Simulation summary

According to rev-vdW-DF2//r2SCAN+rVV10, the reaction Hf* + 4 Cl* + 4 H2O(g) → Hf vacancy + Hf(OH)4(g) + 4 HCl(g) at a top Hf atom (originally bonded to 4 O and 3 Cl) on chlorinated (-111) facet of m-HfO$_{2}$ carrying 9.2 Cl per square nanometre (in-plane supercell area: 1.31 nm2) (remark: r2SCAN+rVV10 missed its lab check on which materials etch; includes the strain of a crowded layer; may include a rearrangement of the surface) has an energy of the overall reaction per atom removed of 2.14 eV. At the PW6B95-D3(BJ)//ωB97X-D3(BJ) level, the gas-phase protolysis W((CH3)3CN)2(N(CH3)2)2 + HCOOH → W((CH3)3CN)2(N(CH3)2)(HCOO) + HN(CH3)2 (remark: the same calculation in ωB97M-V missed its lab check on transition metals' reaction enthalpies) shows a ΔH$_{rxn}$ at 298 K of -39.3 kJ mol⁻¹.